Nd-Pd-Pb compound Nd2PdPb (space group No. 11) by DFT (r2SCAN) (remark: 4f moments left out; the magnetic order is undecided) -> total magnetic moment per atom 0.1 Bohr magnetons per atom
SnSi2O5 (space group C2) by r2SCAN+rVV10 -> total magnetic moment per atom 0.0 Bohr magnetons per atom
tin niobium fluoride (SnNbF6) (space group No. 148) by r2SCAN+rVV10 -> ΔEf -2.9 eV/atom
ordered Sr0.5Ca0.5AuAs (space group No. 187) by r2SCAN+rVV10 -> B0 69 GPa